DFT results

aqueous [Ce(C4H5O6)(H2O)6]³⁺, dodecahedral, singlet, ligand bound by 1 alcohol O and 1 carboxyl O, protonated at alcohol O and carboxyl O ×2; ligand, in any protonation state: L-tartrate
functional: B3LYP-D4/C-PCM with 12 explicit outer waters
average cerium–alcohol O bond length: 2.082 Å
average Ce–O(carboxyl) bond length: 2.590 Å
average Ce–O distance to the coordinated water molecules: 2.461 Å
number of hydrogen bonds donated to outer-sphere water molecules: 13
number of hydrogen bonds accepted from outer-sphere water molecules: 4